Hf-Sc-Ag compound Hf<sub>3</sub>ScAg<sub>4</sub> (I4mm)
functional: SOGGA11
density of electronic states g(E) within roughly 0.2 eV on either side of the Fermi level: 0.694 states/eV per atom

Sc<sub>3</sub>CuO (scandium copper oxide) (Pm-3m)
functional: SevenNet-l3i5 (machine-learned potential)
remark: without LO-TO splitting
highest Γ-point phonon frequency: 391 cm⁻¹